Y2In4O9 (space group P-3c1) by DFT-r2SCAN => calculated density 6.49 g/cc, cohesion energy 5.37 eV/atom
thorium zirconium boride (Th₂Zr₃B₁₀) (space group P6/mmm) by DFT-r2SCAN => calculated density 8.12 g/cc, signed distance to the hull of all other phases (positive above) 31 meV per atom, cohesion energy 6.86 eV/atom, electronic density of states at the Fermi level N(E_F) 0.11 per eV per atom
LiGe₂P₂ (space group R-3m) by r2SCAN+rVV10 => calculated density 3.90 g/cc, signed distance to the hull of all other phases (positive above) 55 meV per atom, cohesion energy 3.59 eV/atom, electronic density of states at the Fermi level N(E_F) 0.25 per eV per atom
rubidium diuranate (space group C2/m) by DFT-r2SCAN => calculated density 6.13 g/cc, signed distance to the hull of all other phases (positive above) 43 meV per atom, cohesion energy 5.96 eV/atom
LuBr₂F (space group Immm) by DFT-r2SCAN => calculated density 5.15 g/cc, signed distance to the hull of all other phases (positive above) 18 meV per atom, cohesion energy 4.80 eV/atom
zirconium tin nitride (Zr₅Sn₃N) (space group P6₃/mcm) by DFT-r2SCAN => calculated density 7.67 g/cc, signed distance to the hull of all other phases (positive above) -18 meV per atom, cohesion energy 5.73 eV/atom, electronic density of states at the Fermi level N(E_F) 0.50 per eV per atom
YPd2Tl (space group Fm-3m) by DFT-r2SCAN => calculated density 10.70 g/cc, signed distance to the hull of all other phases (positive above) 26 meV per atom, cohesion energy 4.29 eV/atom, electronic density of states at the Fermi level N(E_F) 0.47 per eV per atom
Sn3SeS2 (space group P3) by DFT-r2SCAN => calculated density 4.82 g/cc, signed distance to the hull of all other phases (positive above) 43 meV per atom, cohesion energy 3.47 eV/atom
cesium metaphosphate (space group P2₁/c) by r2SCAN+rVV10 => calculated density 3.90 g/cc, signed distance to the hull of all other phases (positive above) -89 meV per atom, cohesion energy 5.07 eV/atom
zirconium vanadium hydride (ZrV₂H₃) (space group C2) by DFT-r2SCAN => calculated density 5.79 g/cc, signed distance to the hull of all other phases (positive above) 49 meV per atom, cohesion energy 4.04 eV/atom, electronic density of states at the Fermi level N(E_F) 0.38 per eV per atom
CrB-type SrGe (space group Cmcm) by DFT-r2SCAN => calculated density 4.62 g/cc, signed distance to the hull of all other phases (positive above) -48 meV per atom, cohesion energy 3.56 eV/atom, electronic density of states at the Fermi level N(E_F) 0.26 per eV per atom
KCaTaS4 (space group Pnma) by r2SCAN+rVV10 => calculated density 3.07 g/cc, cohesion energy 5.00 eV/atom
SrCu2P2 (space group I4/mmm) by DFT-r2SCAN => calculated density 5.51 g/cc, electronic density of states at the Fermi level N(E_F) 0.22 per eV per atom
intermetallic Zr₁₄CoNi₂Cu₁₇ (space group P1) by DFT-r2SCAN => calculated density 7.76 g/cc, signed distance to the hull of all other phases (positive above) 9 meV per atom, cohesion energy 4.92 eV/atom, electronic density of states at the Fermi level N(E_F) 0.72 per eV per atom
ZnBeSi₂O₆ (space group C2) by DFT-r2SCAN => calculated density 3.09 g/cc, cohesion energy 5.89 eV/atom
sodium titanium tin oxide (Na₄Ti₄SnO₁₂) (space group P3) by DFT-r2SCAN => calculated density 4.11 g/cc, signed distance to the hull of all other phases (positive above) 28 meV per atom, cohesion energy 5.62 eV/atom